We ran ωB97M-V/SMD//B3LYP-D4 with no outer waters on the aqueous species Hf(C₂H₄NO₂)(OH)₄⁻ (distorted octahedral, singlet, ligand bound by 1 amine N and 1 carboxyl O; ligand, in any protonation state: glycinate) and found that its E(HOMO) is -9.986 eV, its orbital energy of the possibly diffuse LUMO is 0.806 eV, its implicit solvation energy is -328.4 kJ/mol and its magnitude of the dipole moment with the center of mass as origin is 9.36 D.
We ran PBEsol ΔSCF on r2SCAN+rVV10 geometries on a C atom (in C6H5S; bonded to H and 2 C, and to O of the surface) of reacted PhSH (split into C6H5S (on O and Ru) and H (on Ru)) on Ru(0001), with a quarter layer of O in hcp hollows (2×2) (coverage 0.99 per nm²) (remark: its lab check passed, but had no case like this; other products may be lower) and found that its C 1s binding energy (referenced to the Fermi level, calibrated to one measured line) is 285.68 eV.
When a surface Si atom (bonded to 3 N, and to S of the adsorbate; 1.4 Å below the adsorbate-free surface's top heavy atom) beside reacted atomic S (turned into H2NS (with NH2 from the slab, on Si)) on Si₃N₄(0001) (β phase, NH₂: 6.0 nm⁻², NH: 6.0 nm⁻²) (at a coverage of 0.67/nm²) is calculated with PBEsol ΔSCF on r2SCAN+rVV10 geometries (remark: its lab check passed, but had no case like this; other products may be lower), the Si 2p3/2 core-level binding energy (CLBE, from the surface's pre-adsorption vacuum level, aligned to one measured peak) is 104.71 eV and the Si 2p3/2 CLS relative to the substrate component is 0.15 eV.
When the band of the Si-H stretch of SiH bonded to Ge and two Si (one mode per cell) at the reacting site before the step H* + H* → H2(g) (at two bonded surface atoms (Ge-H and Ge-H)) on H-covered Si(110) (1.3 nm² cell) is calculated with rev-vdW-DF2, the average length of the stretching bonds is 1.507 Å.
When a full inhibitor layer of trichloro(propyl)silane (bound by Si(nPr)Cl3 + H* → SiC3H7Cl2* + HCl) on a-SiO₂ slab with 4.1 surface OH per nm² (2.8 molecules per nm² in a 1.45 nm² surface cell) is calculated with HSE06-D3(BJ)//r2SCAN+rVV10 (remark: r2SCAN+rVV10 missed its lab check on layers' densities and losses; one patch of a glass that a learned potential made; the slab has a lower form; this layer may not form), the average ΔE of reaction per molecule is -0.56 eV and the reaction energy for returning the most weakly bound molecule to the layer is -0.48 eV.
When an In atom (bonded to 6 O; 3.81 Å from the defect) at an O vacancy holding one H (charge +1; as H on metal; the missing O was bonded to 4 In; nearest metals In at 1.9 Å, In at 2.2 Å, In at 2.5 Å, Zn at 2.9 Å and In at 2.9 Å) in amorphous oxide of In and Zn in the atomic ratio 1:2 is calculated with HSE06 on r2SCAN geometries (remark: such values missed their lab check, which had only other elements; a learned potential made the glass), the ¹¹⁵In C_Q is 333 MHz.
We ran scalar-relativistic Hartree-Fock on an isolated pair of neutral Mg and Ag atoms (lowest electronic state found, relative to the separate atoms) (remark: not checked against measurements) and found that its interaction energy ΔE_int at 0.2 Å is 10236.4 eV, its interaction energy ΔE_int at 0.25 Å is 6283.8 eV, its interaction energy ΔE_int at 0.3 Å is 4132.4 eV, its interaction energy ΔE_int at 0.35 Å is 2880.9 eV, its interaction energy ΔE_int at 0.4 Å is 2065.2 eV and its interaction energy ΔE_int at 0.45 Å is 1487.9 eV.
When cadmium replacing tungsten (Cd_W) in 2H-WSe₂ (μ_i = μ_i(pure element) for every species) is calculated with r2SCAN+rVV10 with HSE06 band edges (remark: not checked against measurements), the formation energy with the Fermi level at midgap is 4.21 eV and the thermodynamically stable charge state at E_F = E_VBM + E_g/2 is -1 e.
When the reaction Ni(tmeda)Cl2* + SiCl3* → Ni(tmeda)Cl* + SiCl4* on Ni/Si-terminated NiSi(111) (tmeda: tetramethylethylenediamine) is calculated with r2SCAN+rVV10//rev-vdW-DF2 (remark: this method puts whole depositions too far uphill), the energy of reaction with all species adsorbed separately is -0.32 eV.
When the reaction SiH2Cl* → SiHCl* + H* (decomposition of an adsorbed fragment; the group's H moves to a surface Si atom that is three or more bonds from its site, and its Si atom bonds to a surface Si atom that is two bonds from its site) at the two atoms of one dimer (Si-SiH2Cl and Si-Cl) on otherwise clean Si(001)-2×1 with one P atom occupying the closest equivalent top site that is not bonded to the site (2.36 nm² simulation cell) is calculated with r2SCAN+rVV10 (remark: this method missed its lab check on barriers; a bare dimer is flat rather than buckled in some state; a lower path may exist; its electronic state is in doubt), the activation energy barrier (E_a) is 0.88 eV and the activation energy for the back reaction is 1.60 eV.
When gaseous Mo(CO)3 (name: tricarbonylmolybdenum) is calculated with ωB97M-V//ωB97X-D3(BJ) (remark: not checked against measurements), the vertical EA is 1.03 eV, the electron affinity (adiabatic) is 1.08 eV and the E(neutral) − E(anion) at the anion's equilibrium geometry is 1.12 eV.
When gaseous TiCpCl (name: chloro(cyclopentadienyl)titanium) is calculated with binary-encounter-Bethe (BEB) theory on Hartree-Fock orbitals with an ωB97M-V threshold (remark: not checked against measurements; Hartree-Fock's electronic state may differ from DFT's), the maximum of the total ionization cross section σ_ion(E) for electron collisions is 17.3 Å² and the electron impact energy at maximum σ_ion is 73 eV.
We ran harmonic transition-state theory on RPBE//rev-vdW-DF2 on MoO(OH)Cl₂* → MoOCl₂* + OH* on the Mo/N-terminated β-Mo₂N(001) surface and found that its log10 k_fwd (s⁻¹) at 200 °C is 2.2, its log10 k_fwd (s⁻¹) at 300 °C is 4.2, its log10 k_fwd (s⁻¹) at 400 °C is 5.6 and its lg(k_rev/s⁻¹) at 300 °C, site-normalised, unit coverages is 10.7.
We ran ωB97X-D3(BJ) on gaseous AlMe2(NH2) (name: amidodimethylaluminium) and found that its stockholder (Hirshfeld) charge on Al is 0.58 e, its Hirshfeld charge per methyl ligand is -0.20 e and its net Hirshfeld charge on the amido (NH2) group is -0.19 e.
When atomic O on hydroxylated m-HfO₂(001) (7.6 bridging OH/nm²) (surface coverage 0.95 /nm²) is calculated with r2SCAN+rVV10, the E_def(surface) is 0.81 eV, the interaction term of the adsorption energy, with adsorbate and surface in their deformed geometries is -3.14 eV, the adsorption energy contribution from nonlocal vdW correlation is -0.11 eV, the zero-point vibrational energy difference upon adsorption is 0.08 eV and the highest harmonic wavenumber of the adsorbate is 883 cm-1.
When RuCp2 adsorbed on bare rutile SnO2(110) (intact molecule, surface coverage 0.78 nm^-2) is calculated with r2SCAN+rVV10, the length of the shortest adsorbate-to-surface C-Sn bond is 2.61 Å, the largest Δd(C-C) on adsorption is 0.026 Å and the largest change in Ru–C bond distance upon adsorption is -0.023 Å.
When the reaction C3H4F3S* + H* → CF3C2H4SH at a full inhibitor layer of CF3C2H4SH (bound by CF3C2H4SH + OH* → C3H4SF3* + H2O; 2.7 per nm²) on a-Al₂O₃ slab with 7.2 surface OH per nm² (1.11 nm² periodic slab model) is calculated with optB88-vdW//r2SCAN+rVV10 (remark: r2SCAN+rVV10 missed its lab check on layers' densities and losses; one patch of a glass that a learned potential made; the slab has a lower form), the kinetic barrier is 0.20 eV, the reaction energy to the adsorbed products is 0.16 eV, the reaction energy to the separated products is 1.33 eV and the gaseous product desorption energy is 1.17 eV.
We ran r²SCAN on an In atom (bonded to 5 O at 2.03 to 2.29 Å) in amorphous oxide of In and Ga in the atomic ratio 1:2 (quenched structure 1, no defects) (remark: such values missed their lab check, which had only other elements; a learned potential made the glass) and found that its ¹¹⁵In C_Q is 356 MHz and its η_Q is 0.40.
We ran r2SCAN + Boltzmann transport with a constant relaxation time on BaGa₄ in I4/mmm, tetragonal (r2SCAN-relaxed structure) (remark: this method missed its lab check on Hall coefficients for a constant mean free path; the mean Hall coefficient's sign depends on the scattering that is assumed) and found that its normal Hall coefficient at 295 K (low field along a, negative for n-type conduction) is 3.45 ×10⁻¹⁰ m³/C, its ordinary weak-field Hall coefficient at 295 K with the field along the c axis (negative for electron-like carriers) is -0.284 ×10⁻¹⁰ m³/C and its orientationally averaged weak-field ordinary Hall coefficient at 295 K is 2.20 ×10⁻¹⁰ m³/C.
We ran r²SCAN on an O atom (of a hydroxyl; neighbours Zn at 1.98 Å (which has 4 O), Zn at 2.05 Å (4 O), Zn at 2.21 Å (4 O); H at 0.969 Å; 0.97 Å from the defect) at interstitial H (charge +1; as a hydroxyl; nearest metals Zn at 2.4 Å, Zn at 2.4 Å, Zn at 2.5 Å, Zn at 2.9 Å and Zn at 2.9 Å) in amorphous oxide of In and Zn in the atomic ratio 1:3 (remark: such values missed their lab check; a learned potential made the glass) and found that its ¹⁷O quadrupole coupling constant (C_Q) is -6.02 MHz and its η_Q is 0.67.
We ran LDA on (In, F) co-substituted perovskite SrTiO₃ (1 In on Ti sites and 1 F on O sites per 8 formula units) (most stable configuration found, fully relaxed, P1 symmetry, pseudocubic a ≤ b ≤ c) (remark: the same calculation in PBEsol on the r2SCAN+rVV10 structure missed its lab check) and found that its optical dielectric constant along the a axis is 5.70, its high-frequency dielectric constant along b is 5.74 and its optical-frequency dielectric constant for E ∥ c is 5.49.
When a single gas-phase pair of neutral Tc and Sn atoms (lowest-energy state found, ratio of the interatomic potential to the unscreened nuclear repulsion) is calculated with scalar-relativistic r2SCAN (remark: not checked against measurements), the screening function at r = 0.35 Å is 0.0954, the screening function at r = 0.4 Å is 0.0748, the screening function at r = 0.45 Å is 0.0604, the screening function at r = 0.5 Å is 0.0497, the screening function at r = 0.6 Å is 0.0342 and the screening function at r = 0.7 Å is 0.0230.
When a vacuum-separated ZrO₂ (001) slab containing 12 cation planes and constructed from the non-centrosymmetric orthorhombic structure (space group Pca2_1) (polarization along c, 1 OH⁻ adsorbed on the positive surface and 1 H⁺ on the negative surface per 27 Å² cell) is calculated with r2SCAN+rVV10 (remark: not checked against measurements), the surface formation energy (mean of both faces, relative to the crystal and free H2O at 0 K) is 1.4 J/m², the E_rel w.r.t. monoclinic P21/c bulk and H₂O(g) at 0 K is 231.9 meV per cation and the relative energy of the parent bulk polymorph, referenced to bulk monoclinic P21/c is 34.8 meV per cation.
When gaseous MoO2I2 (name: diiododioxomolybdenum) is calculated with ωB97X-D3(BJ), the centre-to-ligand Mo–O distance is 1.658 Å, the centre-to-ligand Mo–I distance is 2.570 Å, the ∠I–Mo–I is 111 degrees, the narrowest I–Mo–O angle is 109 degrees, the ∠(I–Mo–O)_max is 110 degrees and the ∠O–Mo–O is 107 degrees.
When an O atom (bonded to 3 Co of the surface; one of 3 alike) of reacted O3 (split into 3 × O (on Co)) on pristine Co(0001) (at a coverage of 1.19/nm²) is calculated with RPBE ΔSCF on r2SCAN+rVV10 geometries (remark: not checked against measurements; other products may be lower), the O 1s core-electron binding energy shift (ΔCEBE) from O-bound O in O₃ vapor, vacuum-referenced by adding the adsorbate-free surface's work function is -7.30 eV.
When the gas-phase dissociative ionization e⁻ + c-C4H2F6 → C4HF6⁺ (SMILES FC1(F)[CH]C(F)(F)C1(F)F) (rearranged) + H + 2 e⁻ (parent molecule: 1,1,2,2,3,3-hexafluorocyclobutane) is calculated with r2SCAN-D4//ωB97X-D3(BJ), the thermodynamic threshold (T = 0 K) is 12.46 eV.
We ran PBEsol ΔSCF on r2SCAN+rVV10 geometries on a Ga atom (in CH3Ga; bonded to C, and to 3 Ir of the surface) of reacted GaMe3 (split into CH3Ga (on Ir) and 2 × CH3 (on Ir)) on bare Ir(111) (coverage 0.98 per nm²) (remark: not checked against measurements; other products may be lower) and found that its core-level Ga 2p3/2 binding-energy shift (relative to Ga bonded to 3 C in gaseous GaMe3, after adding the adsorbate-free surface's work function) is -1.31 eV.
We ran B2GP-PLYP-D3(BJ)//ωB97X-D3(BJ) on the gas-phase dissociative ionization e⁻ + Ru(CO)(PF3) → Ru(PF3) + CO⁺ + 2 e⁻ (remark: not checked against measurements; a ground state's spin is unsure) and found that its thermodynamic threshold (T = 0 K) is 16.20 eV.
We ran r2SCAN+rVV10 on an MFM capacitor at V = 0 (film: Pca21 Hf₀.₅Zr₀.₅O₂ (001), both electrodes: W (110)) (abrupt-interface single-domain slab with 8 cation planes, ordered cation arrangement, film lattice imposed in plane on bcc W, zero of polarization at cubic fluorite, 1/2 H inserted at the top interface per topmost cation, P toward the bottom electrode) (remark: not checked against measurements) and found that its Φ_n(top interface) − Φ_n(stoichiometric top interface) is 0.20 eV.
When gaseous Ir(OH)2⁻ (triplet, anion of: dihydroxoiridium) is calculated with ωB97M-V//ωB97X-D3(BJ) (remark: the singlet is spin-contaminated, so the true gap is probably about twice this), the ΔE_elec(singlet − triplet) is 0.26 eV.
When gaseous TaF5(C2H4) (name: (ethylene)pentafluorotantalum) is calculated with ωB97M-V//ωB97X-D3(BJ), the C 2p contribution to the orbital from which the electron is removed in vertical ionisation is 80 %, the F 2p contribution to the orbital from which the electron is removed in vertical ionisation is 14 %, the fraction of the orbital vacated by vertical ionization not spanned by the occupied free-atom shells is 4 % and the √⟨r²⟩ of the orbital emptied upon vertical ionization is 1.6 Å.
We ran HISS on iron replacing gallium (Fe_Ga) in beta-Ga₂O₃ in C2/m, monoclinic (Ga site with 6 O ligands, mean bond length 2.00 Å, net spin moment 5 μB when the charge is 0 and 4 μB when it is -1) (remark: this level is far from its measurements; such barriers missed their lab check, and real ones can be far lower) and found that its classical thermal barrier for electron capture from the 1D configuration-coordinate model, starting charge state 0 is 0.02 eV and its activation barrier for capture of an electron at charge 0, Marcus model is 0.02 eV.